PBE0@PBE run on Sn₃PbS₂Se₂, 2D sheet, biaxial in-plane strain ε = -0.75% finished: calculated band gap = 2.2 eV